DFT results

* the transition state of the gas-phase oxidative addition Rh(CH2CHCH2)(CO)2 + H2S → RhH(CH2CHCH2)(SH)(CO)2, singlet path: ωB97X-D3(BJ) imaginary frequency ν‡ (absolute value) 688 cm^-1, net Hirshfeld charge on the first reactant moiety 0.16 e